| crystal | symmetry | system | functional | volume [Å^3/atom] |
|---|---|---|---|---|
| ordered Mg0.5Zn0.5S0.75Se0.25 | Pm, no. 6 | under uniaxial strain of +0.8% in the [010] direction | PBEsol+D3(BJ) | 21.1 |